r2SCAN-D4//PBE0-D3(BJ) predicts that the gas-phase reaction WOCl4 + HF → WOFCl3 + HCl (remark: not checked against measurements; the barrier from the reactants' complex may be much higher) has a ΔH‡ (298 K), one step, relative to separated reactants of 10.7 kJ mol⁻¹.
r2SCAN-D4//ωB97X-D3(BJ) gives the gas-phase reaction Si(OCH3)3(CH2CH2CH3) + SiF(OSiH3)3 → SiF(OCH3)2(CH2CH2CH3) + Si(OCH3)(OSiH3)3 (second reactant: a molecular model of a fluoride; surface modeled: silica) (remark: not checked against measurements; part of the path wasn't followed, so the barrier may be higher) an enthalpic barrier at 298 K from infinitely separated reactants along the singlet reaction path of 55.6 kJ mol⁻¹.
rev-vdW-DF2//PBE0-D3(BJ) gives the gas-phase reaction Al(C2H5)2(acac) → Al(CH3C(O)CHC(CH2)O)(C2H5) + C2H6 (acac: acetylacetonate) (remark: the same calculation in ωB97M-V missed its lab check on main-group barriers) a ΔH‡_298 (single step) of 198.5 kJ mol⁻¹.
PBE0-D3(BJ) predicts that the gas-phase reaction TeH(OtBu) → TeH(OH) + Me2C=CH2 (remark: not checked against measurements) has a ΔH^‡(298 K), single step of 209.5 kJ mol⁻¹ and an activation entropy ΔS‡ at T = 298 K and p = 1 bar for a single step of 15 J/(mol K).